When rhombohedral K$_{2}$LaSb$_{4}$O$_{12}$Cl (space group R$\bar{3}$, #148) is calculated with r²SCAN+rVV10, the shear modulus is 25 GPa and the E is 64 GPa.
When orthorhombic CoNiSi (space group Pmc2$_{1}$, #26) is calculated with r²SCAN, the shear modulus is 99 GPa and the E is 258 GPa.
When monoclinic AlWO$_{4}$ (space group P2$_{1}$/c, #14) is calculated with r²SCAN+U, the shear modulus is 140 GPa and the E is 353 GPa.
When rhombohedral NaGa$_{6}$Al$_{2}$TaN$_{10}$ (space group R3m, #160) is calculated with r²SCAN, the shear modulus is 98 GPa and the E is 247 GPa.
When Sr2CrWO8 (space group I-4) is calculated with r²SCAN, the shear modulus is 34 GPa and the E is 90 GPa.
We ran r²SCAN on hexagonal Mg$_{4}$PoSe$_{3}$ (space group P$\bar{6}$m2, #187) and found that its shear modulus is 30 GPa and its E is 76 GPa.
When trigonal Sc$_{2}$HfN$_{3}$ (space group P$\bar{3}$m1, #164) is calculated with r²SCAN, the shear modulus is 177 GPa and the E is 423 GPa.
We ran r²SCAN+rVV10 on rhombohedral MgSb$_{8}$ (space group R$\bar{3}$, #148) and found that its shear modulus is 24 GPa and its E is 61 GPa.